Simulation summary

- CdZn4Se5(100) surface (space group I-4m2), 6.2 Å film: DFT-PBE ⟨dNN⟩ 2.465 Å, vertical distance between the film's topmost and bottommost nuclei 4.590 Å, shortest interatomic distance d_min 2.426 Å
- NbRu2Al (space group Fm-3m), neutral antisite Nb on the Ru sublattice (NbRu), 32-atom cell: DFT-PBEsol density of states N(E) averaged over approximately EF ± 0.4 eV 0.355 states/eV per atom
- Li3NbS4 (space group P-43m), As substituting for S, 6.25% As: DFT-r2SCAN (remark: doubtful) ΔV/V (per-atom volumes) 0.578 %
- rock-salt CdO: WC density of states N(E) averaged over approximately EF ± 0.2 eV 0.246 states/eV per atom, mean Fermi velocity ⟨vF⟩ 2.266 10⁵ m/s
- YGa2(11-20) surface (space group P6/mmm), 6.3 Å film: DFT-PBEsol density of states N(E) averaged over approximately EF ± 0.2 eV 0.824 states/eV per atom
- MgCdSe2 (space group P3m1), Sb substituting for Se (SbSe) (next to 3 Cd and 1 Mg), 1 in 18: DFT-HSE06 computed largest gap near EF 1.067 eV, computed E_LUMO − E_HOMO 0.468 eV, total magnetization of the cell 1 Bohr magnetons, maximum site-projected spin moment 0.271 Bohr magnetons
- In2AlN3 (space group P3m1), O substituting for N (ON) (site 6 of 6), 1 in 18: PBEsol+D3(BJ) computed E_LUMO − E_HOMO 0.000 eV
- tetragonal GeO2: DFT-PBEsol formation enthalpy -1.76 eV atom⁻¹; vs observed: formation enthalpy = -580 kJ/mol (tetragonal, 298 K)
- NbWSn2S8 (space group Cm), freestanding sheet, 1 layer: DFT (LDA) density of states N(E) averaged over approximately EF ± 0.2 eV 0.393 states/eV per atom
- SnGeSTe (space group R3m), neutral antisite Ge on the Sn sublattice (GeSn), 28-atom cell, from the pure elements: DFT (LDA) (remark: doubtful: it includes the strain energy of another functional's geometry) formation enthalpy 0.57 eV
- GaScAl2O6 (space group Imm2): DFT-HSE06 computed largest gap near EF 4.486 eV, computed E_LUMO − E_HOMO 4.486 eV
- HfCoNiSi2 (space group I-4m2): MACE-MPA-0 (machine-learned potential) volume 13.6 Å³ per atom
- SnPb2CGe2 (space group P3m1), P substituting for Ge (PGe) (next to 4 Pb), 25% P: DFT-r2SCAN density of states N(E) averaged over approximately EF ± 0.4 eV 0.277 states/eV per atom
- InSbTe3 (space group R3m), sheet, 1 layer: vdW-DF2 (remark: doubtful) ionization energy 5.39 eV
- α-Ga2O3: DFT-PBEsol formation enthalpy -1.93 eV atom⁻¹; vs observed: Ga2O3 (monoclinic, C2/m): formation enthalpy = -2.2576 eV/atom (298 K)
- Ga3AlP4 (space group Amm2): DFT-PBE (remark: doubtful) conduction-band effective mass 0.43 m0
- In3P2As (space group P3m1), (11-20) surface, 4.2 Å film: DFT-PBEsol surface energy 0.52 J m⁻²
- Ga2AlSb3 (space group P3m1), Hg substituting for Al (site 1 of 2), 1 in 6: PET-OMAD-S (machine-learned potential) ΔE_sub 0.81 eV
- In4NP2As (space group R3m): PET-OMat-S (machine-learned potential) lowest optical phonon frequency at Γ (imaginary shown as negative) 37.62 1/cm
- VSnO4 (space group Cmmm): SevenNet-l3i5 (machine-learned potential) volume 11.4 Å³ per atom
- Zr2Ga(101) surface (space group I4/mcm), 6.3 Å film: DFT-PBEsol workfunction 3.69 eV
- gamma-TiAl (space group P4/mmm): LDA (VWN) density of states N(E) averaged over approximately EF ± 0.2 eV 0.918 states/eV per atom, mean Fermi velocity ⟨vF⟩ 3.630 10⁵ m/s
- Mg2SnGeO6 (space group R3), neutral vacancy on the Sn sublattice (VSn), 40-atom cell, from the pure elements: MACE-MPA-0 (machine-learned potential) formation enthalpy 10.16 eV
- NbO (space group Pm-3m), neutral vacancy on the O sublattice (VO), 24-atom cell, O-rich: SevenNet-0 (machine-learned potential) formation enthalpy 6.01 eV
- Mg2Hg2Se2TeS (space group Pm): PET-OMat-S (machine-learned potential) incompressibility 41 GPa
- VPtSi(110) surface (space group F-43m), 6.2 Å film: RPBE (remark: doubtful) magnetic moment per atom 0.30 μB per atom
- Cd4HfSnO8 (space group P2/m): DFT-PBE formation enthalpy -1.70 eV atom⁻¹
- In2AlP2As(11-20) surface (space group P3m1), 6.2 Å film: HSEsol computed bandgap energy 1.26 eV
- MnCoS2 (space group P-3m1): DFT-PBEsol formation enthalpy -0.52 eV atom⁻¹
- Cd2Hg6SSeTe6 (space group Pm): Stillinger-Weber (force field) isotropic shear modulus μ (Hill approximation) 16.50 GPa, modulus of elasticity (Hill average) 44.10 GPa, Γ-point frequency of the computational cell's topmost phonon branch 324.8 1/cm, enthalpy of mixing ΔH_mix from the Pmm2 end members Cd8SSeTe6 and Hg8SSeTe6 -0.791 meV per atom, Poisson's ratio (Hill) 0.337, longitudinal sound velocity vl (polycrystalline) 2.982 km s⁻¹
- MoB4(110) surface (space group Immm), 10.1 Å film: DFT-PBEsol ⟨dNN⟩ 1.830 Å, vertical distance between the film's topmost and bottommost nuclei 8.166 Å, shortest interatomic distance d_min 1.675 Å
- Cu2ClI(010) surface (space group Pmc21), 7.0 Å film: PBE+D3(BJ) ionization energy 4.38 eV